Computed values

* HfZrO4 (space group Pc), F on O's site next to F on O's site, polar orthorhombic phase, Hf and Zr in alternate (001) planes, charge +1, spin 1/2, on the O site with 1 Hf and 2 Zr at a mean 2.11 Å and the O site with 2 Hf and 1 Zr at a mean 2.11 Å, about C1 symmetry, nucleus: Zr with 5 O at 2.13 to 2.22 Å and 2 F at 2.18 to 2.33 Å, with the most spin: HSE06 (remark: hardly checked against measurements for such a metal; this charge is never the stable one; the orbital term is left out, and may be large; the isotropic part lacks core polarization) anisotropic component (A∥ − A_iso)/2 of the ⁹¹Zr hyperfine tensor -22.6 MHz
* m-ZrO2, Ta_Zr-V_O, charge 0, spin 1/2, on the O site with 4 Zr at a mean 2.21 Å, about C1 symmetry, nucleus: Zr with 7 O at 2.05 to 2.27 Å, 3.42 Å from the atom with the most spin: PBEsol on HSE06 geometries (remark: hardly checked against measurements for such a metal; the isotropic part lacks core polarization) anisotropic component (A∥ − A_iso)/2 of the ⁹¹Zr hyperfine tensor 0.58 MHz